Calculated properties

SiO₂(101) (α-cristobalite, 4.9 single silanols/nm²), reaction O-Ti(OEt)3* + H → O-Ti(OEt)2* + EtOH (ligand's removal by a hydrogen atom; following O-H* + Ti(OEt)4 → O-Ti(OEt)3* + EtOH; the grafted Ti is bonded to one O of the surface), 1.63 nm² cell | transition-state theory on RPBE//r2SCAN+rVV10 (remark: not checked against measurements) | lg(r/s⁻¹) per vacant site for reaction from the gas phase at 100 °C and 1 Torr -0.9 | lg(r/s⁻¹) per vacant site for reaction from the gas phase at 200 °C and 1 Torr 0.2 | lg(r/s⁻¹) per vacant site for reaction from the gas phase at 300 °C and 1 Torr 1.0 | lg(r/s⁻¹) per vacant site for reaction from the gas phase at 400 °C and 1 Torr 1.5
H-terminated Ge(100)-(2×1) (one H per dimer atom), etch step (*Ge)2(*GeH)GeBr + HF(g) → (*Ge)2GeBrF + *GeH2 (HF breaking the Ge-Ge dimer bond), 1.28 nm² cell | transition-state theory on rev-vdW-DF2//r2SCAN+rVV10 (remark: r2SCAN+rVV10 missed its lab check on barriers) | log10 of the rate of passage through the TS in s⁻¹ per free site from the gas-phase reactant at 1 Torr and 25 °C -14.3 | log10 of the rate of passage through the TS in s⁻¹ per free site from the gas-phase reactant at 1 Torr and 250 °C -6.8 | log10 of the rate of passage through the TS in s⁻¹ per free site from the gas-phase reactant at 1 Torr and 600 °C -2.7 | log10(k/s⁻¹) for barrier crossing from the adsorbed state at 25 °C -10.0 | log10(k/s⁻¹) for barrier crossing from the adsorbed state at 250 °C -0.3 | log10(k/s⁻¹) for barrier crossing from the adsorbed state at 600 °C 4.8
hydroxylated α-Al2O3(0001), with 15.3 bridging OH per nm², reaction O-Al(OiPr)2* + H2O → O-Al(OH)(OiPr)* + iPrOH (co-reactant's ligand exchange; following O-H* + Al(OiPr)3 → O-Al(OiPr)2* + iPrOH; the grafted Al is bonded to one O and two OH of the surface), 1.37 nm² cell | transition-state theory on r2SCAN+rVV10 (remark: this method missed its lab check on barriers; the products lie above the transition state) | log rate (base 10, s⁻¹ per free site) with the gas at 1 Torr as the initial state, at 300 °C 4.9 | log rate (base 10, s⁻¹ per free site) with the gas at 1 Torr as the initial state, at 400 °C 4.5 | log10(k/s⁻¹) from the adsorbed state at 100 °C 8.7 | log10(k/s⁻¹) from the adsorbed state at 200 °C 9.6 | log10(k/s⁻¹) from the adsorbed state at 300 °C 10.1 | log10(k/s⁻¹) from the adsorbed state at 400 °C 10.5
MgF₂(110) slab, ligand transfer F* + SiCl3(CH3) → Cl* + SiFCl2(CH3), which hands Cl to a top Mg atom (originally bonded to 5 F), 1.58 nm² cell | transition-state theory on HSE06-D3(BJ)//r2SCAN+rVV10 (remark: r2SCAN+rVV10 missed its lab check on barriers) | lg(r/s⁻¹) per free surface site at 150 °C, starting from the gas at a pressure of 1 Torr 1.5 | lg(r/s⁻¹) per free surface site at 250 °C, starting from the gas at a pressure of 1 Torr 1.3 | lg(r/s⁻¹) per free surface site at 350 °C, starting from the gas at a pressure of 1 Torr 1.2 | log10(k/s⁻¹) from the adsorbed state at 150 °C 1.9 | log10(k/s⁻¹) from the adsorbed state at 250 °C 3.8 | log10(k/s⁻¹) from the adsorbed state at 350 °C 5.1
bare (110) surface of rutile SnO₂, ligand transfer O* + COF2 → O-COF* + F*, which hands F to a top Sn atom (originally bonded to 5 O), 1.29 nm² cell | transition-state theory on HSE06-D3(BJ)//r2SCAN+rVV10 (remark: not checked against measurements; a barrierless path may exist; a higher saddle may lie on the way; sensitive to the slab's thickness; the saddle covers only a later part of the step) | lg(r/s⁻¹) per free surface site at 350 °C, starting from the gas at a pressure of 1 Torr 4.6 | log10(k/s⁻¹) from the adsorbed state at 150 °C 1.3 | log10(k/s⁻¹) from the adsorbed state at 250 °C 3.5 | log10(k/s⁻¹) from the adsorbed state at 350 °C 5.0
bare Si(111), with adatoms and rest atoms (2×2), etch step SF4(g) → F (on 1 Si) + SF3 (on 1 Si) (SF4 breaking its S-F bond), 1.54 nm² cell | transition-state theory on r2SCAN+rVV10 (remark: not checked against measurements) | lg(r/s⁻¹) per free surface site at 600 °C, starting from the gas at a pressure of 1 Torr 3.6 | log10(k/s⁻¹) from the adsorbed state at 25 °C 9.3 | log10(k/s⁻¹) from the adsorbed state at 250 °C 10.5 | log10(k/s⁻¹) from the adsorbed state at 600 °C 11.2
Cl-terminated Si₀.₅Ge₀.₅(100)-(2×1) with one Cl per dimer atom, etch step Cl2(g) → Cl (held as an anion, near the surface but with no covalent bond to it) + Cl (on the site's neighbour Ge and the site's own Si), with the surface's Ge-Si (the named bond) parted (the first reaction of Cl2 near the Si-Ge dimer bond of (*Ge)2(*GeCl)SiCl), near the site: one Ge that starts bonded to Cl at 2.16, Si at 2.40, Si at 2.41 and Si at 2.46 Å, 1.22 nm² cell | transition-state theory on rev-vdW-DF2//r2SCAN+rVV10 (remark: r2SCAN+rVV10 missed its lab check on barriers; another bond may react more easily; one random arrangement of the alloy) | log10 of the rate of passage through the TS in s⁻¹ per free site from the gas-phase reactant at 1 Torr and 25 °C -2.0 | log10 of the rate of passage through the TS in s⁻¹ per free site from the gas-phase reactant at 1 Torr and 250 °C -0.1 | log10 of the rate of passage through the TS in s⁻¹ per free site from the gas-phase reactant at 1 Torr and 600 °C 1.0 | log10(k/s⁻¹) for barrier crossing from the adsorbed state at 25 °C 4.4 | log10(k/s⁻¹) for barrier crossing from the adsorbed state at 250 °C 7.5
amorphous Si2N2O with 1.7 NH2, 3.4 OH and 3.4 NH per nm², etch step (*NH)(*O)Si(OH)2 + H2O(g) → (*NH)Si(OH)3 + *OH (H2O breaking the Si-O back bond; once the site has reacted with 1 H2O), at the Si that starts bonded to O at 1.62, O at 1.63, O at 1.66 and N at 1.71 Å, whose 1.66 Å bond breaks, 1.18 nm² cell | transition-state theory on r2SCAN+rVV10 (remark: this method missed its lab check on barriers; its edge-sharing tetrahedra may be unusually reactive; one patch of a glass that a learned potential made; one site of one small amorphous model; the surface is metastable, as it has a lower form) | log10 of the rate of passage through the TS in s⁻¹ per free site from the gas-phase reactant at 1 Torr and 250 °C -10.5 | log10 of the rate of passage through the TS in s⁻¹ per free site from the gas-phase reactant at 1 Torr and 600 °C -5.4 | log10(k/s⁻¹) for barrier crossing from the adsorbed state at 25 °C -21.2 | log10(k/s⁻¹) for barrier crossing from the adsorbed state at 250 °C -6.8 | log10(k/s⁻¹) for barrier crossing from the adsorbed state at 600 °C 0.8
bare GaN(10-10), etch step CCl4(g) → CCl3 (on 2 Ga) + Cl (on 1 Ga), where the CCl3 is held only through its Cl, with no bond from its C to the surface (CCl4 breaking its C-Cl bond), 0.99 nm² cell | transition-state theory on rev-vdW-DF2//r2SCAN+rVV10 (remark: not checked against measurements; a structure isn't fully relaxed; the path was followed in a higher electronic state) | log10 of the rate of passage through the TS in s⁻¹ per free site from the gas-phase reactant at 1 Torr and 250 °C 4.4 | log10 of the rate of passage through the TS in s⁻¹ per free site from the gas-phase reactant at 1 Torr and 600 °C 3.5 | log10(k/s⁻¹) for barrier crossing from the adsorbed state at 25 °C 6.2 | log10(k/s⁻¹) for barrier crossing from the adsorbed state at 250 °C 9.0 | log10(k/s⁻¹) for barrier crossing from the adsorbed state at 600 °C 10.5
AlF₃ (amorphous), ligand transfer F* + TiCl4 → Cl* + TiFCl3, which hands Cl to a top Al atom (originally bonded to 5 F), 1.39 nm² cell | transition-state theory on ωB97M-V//r2SCAN+rVV10 (remark: r2SCAN+rVV10 missed its lab check on barriers; a lower path may exist; one site of one small amorphous model; the barrier may be largely the molecule's release from another site; the products lie above the transition state) | lg(r/s⁻¹) per free surface site at 150 °C, starting from the gas at a pressure of 1 Torr 1.4 | lg(r/s⁻¹) per free surface site at 250 °C, starting from the gas at a pressure of 1 Torr 1.3 | lg(r/s⁻¹) per free surface site at 350 °C, starting from the gas at a pressure of 1 Torr 1.3 | log10(k/s⁻¹) from the adsorbed state at 150 °C 4.0 | log10(k/s⁻¹) from the adsorbed state at 250 °C 5.5 | log10(k/s⁻¹) from the adsorbed state at 350 °C 6.6
β-Si₃N₄(0001) terminated with 6.0 NH₂/nm² and 6.0 NH/nm², etch step (*N)2SiF2 + HF(g) → (*N)SiF3 + *NH (HF breaking the Si-N back bond; once the site has reacted with 1 HF; the site also has a dative bond to *NH2), 1.50 nm² cell | transition-state theory on rev-vdW-DF2//r2SCAN+rVV10 (remark: r2SCAN+rVV10 missed its lab check on barriers; a higher saddle may lie on the way) | lg(r/s⁻¹) per free surface site at 250 °C, starting from the gas at a pressure of 1 Torr -0.6 | lg(r/s⁻¹) per free surface site at 600 °C, starting from the gas at a pressure of 1 Torr 0.6 | log10(k/s⁻¹) from the adsorbed state at 25 °C -6.7 | log10(k/s⁻¹) from the adsorbed state at 250 °C 1.5 | log10(k/s⁻¹) from the adsorbed state at 600 °C 6.0